We ran r²SCAN on Ru substituting for Al at the Σ5 (310)[001] symmetric tilt grain boundary in CsCl-type RhAl (substituting for Al 1.3 Å from the boundary plane, one solute atom per 0.84 nm²) (remark: not checked against measurements; a lower, rearranged form isn't counted) and found that its segregation energy relative to a substitutional site in bulk RhAl (negative = favorable segregation) is -0.97 eV.